Calculated properties

compound  space group  system  functional  remark  result
VMoPt$_{12}$Pd$_{2}$ intermetallic  I4/mmm  -  DFT-PBEsol  -  ΔH$_{f}$ -0.25 eV per atom
Ta$_{5}$Rh$_{4}$Pd intermetallic  P4/mmm  (1 0 1) slab, 8.4 Å thin film  HSE03  -  calculated band-gap energy 0.00 eV
Zr$_{4}$TiZn$_{5}$ intermetallic  P4/mmm  -  r2SCAN+D3(BJ)-ATM  -  V/N 17.5 Å3/atom
LaYRhCu intermetallic  F$\bar{4}$3m  (1 1 0) slab, 7.4 Å thin film  PET-OMAD-S (machine-learned potential)  -  surface energy σ 0.91 J m-2
Fe7Ni3  C2/m  (100) surface, 6.3 Å film  DFT-r2SCAN  doubtful  spin polarization around the Fermi energy -68.34 %
In$_{4}$AlP$_{4}$As  I$\bar{4}$m2  (1 0 0) slab, 8.3 Å thin film  DFT (LDA)  -  electron affinity 4.20 eV
copper indium gallium selenide (Cu$_{3}$In$_{2}$GaSe$_{6}$)  C2  $\mathrm{Mn_{Cu}}$ defect (site 2 of 4), substituted fraction x = 1/6  DFT-r2SCAN  -  a 8.164 angstrom; b-axis length 11.62 angstrom; length of lattice vector c 12.96 angstrom; average distance from the dopant site to its 4 nearest neighbors 2.540 angstrom; relative variation of the volume per atom 2.875 %
potassium magnesium zirconium sulfide (K$_{2}$MgZrS$_{4}$)  P2/m  -  QSGW  -  calculated band-gap energy 2.93 eV
Ca$_{6}$SnSiO$_{2}$  Pmma  -  SevenNet-l3i5+D3(BJ) (machine-learned potential)  -  V/N 21.1 Å3/atom
niobium vanadium oxide (NbVO$_{5}$)  C2/m  $\mathrm{Mo_{Nb}}$ defect, substituted fraction x = 1/6  DD-r2SCANH  -  calculated E$_{LUMO}$ − E$_{HOMO}$ 2.444 eV; cell spin magnetic moment 1 μB; maximum site-projected spin moment 0.651 μB
Mo$_{5}$Cr$_{4}$ intermetallic  I4/mmm  $\mathrm{Vac_{Mo}}^{0}$ defect (8-fold site), 27-atom supercell, Cr-rich conditions  DFT-PBEsol  doubtful  E$_{f}$ 2.64 eV
magnesium carbide (MgC$_{2}$)  P4$_{2}$/mnm  (1 0 0) slab, 11.8 Å thin film  PET-OMAD-S (machine-learned potential)  -  surface energy σ 1.17 J m-2
Zr$_{3}$Pd$_{4}$ intermetallic  R$\bar{3}$  $\mathrm{Li_{Pd}}$ defect (site 2 of 3), substituted fraction x = 1/16  AM05  -  near-Fermi-level density of states (DOS, window half-width ≈ 0.4 eV) 0.799 states/eV per atom
scandium aluminum nitride (ScAlN$_{2}$)  P3m1  (11$\bar{2}$0) slab, 8.3 Å thin film  HSE12  -  electron affinity 1.66 eV
zirconium titanium platinum silicide (ZrTi$_{3}$Pt$_{4}$Si$_{4}$)  Pm  vanadium atom occupying a Ti lattice site (site 1 of 3), substituted fraction x = 1/6  DFT-r2SCAN  -  a 6.411 angstrom; b-axis length 3.832 angstrom; length of lattice vector c 7.386 angstrom; average distance from the dopant site to its 15 nearest neighbors 2.959 angstrom; relative variation of the volume per atom -0.329 %
MgCoGe  P4/nmm  (100) surface, 17.3 Å film  SCAN+rVV10  -  near-Fermi-level density of states (DOS, window half-width ≈ 0.2 eV) 0.661 states/eV per atom
NaRaIrH6  F-43m  (110) surface, 5.6 Å film  DFT-PBEsol  -  surface energy σ 0.34 J m-2
Y2SSe2  Immm  (010) surface, 5.6 Å film  PET-OMat-S (machine-learned potential)  -  surface energy σ 0.32 J m-2
Ag$_{2}$CuAsO$_{4}$  P1  $\mathrm{Cd_{Cu}}$ defect, Cd doping level: 12.5%  DFT-r2SCAN  -  a 5.017 angstrom; b-axis length 5.084 angstrom; length of lattice vector c 5.330 angstrom; average distance from the dopant site to its 2 nearest neighbors 2.176 angstrom; relative variation of the volume per atom 1.709 %
magnesium titanium nitride (MgTi$_{5}$N$_{6}$)  C2/m  $\mathrm{Bi_{Ti}}$ defect (site 1 of 3), substituted fraction x = 1/15  BEEF-vdW  doubtful: it includes the strain energy of another functional's geometry  ΔE$_{sub}$ 8.61 eV
SrMgCu$_{2}$ intermetallic  P6$_{3}$/mmc  $\mathrm{Mg_{Cu}}^{0}$ defect, simulation box of 32 atoms  SG4  -  near-Fermi-level density of states (DOS, window half-width ≈ 0.4 eV) 0.488 states/eV per atom
BaPtGa  P4/nmm  -  SevenNet-l3i5 (machine-learned potential)  -  lowest Γ-point phonon frequency excluding acoustic modes (imaginary reported as negative) 49.26 cm⁻¹
Ta$_{2}$NbSbO$_{10}$  Pm  -  DFT-PBEsol  -  θ$_{D}$^el 267.1 K
CrPd14Ag  P4/mmm  neutral B interstitial, 32-atom cell  DFT-HSE06  -  near-Fermi-level density of states (DOS, window half-width ≈ 0.4 eV) 0.552 states/eV per atom; spin polarization around the Fermi energy 46.62 %; cell spin magnetic moment 1.595 μB; maximum site-projected spin moment 3.554 μB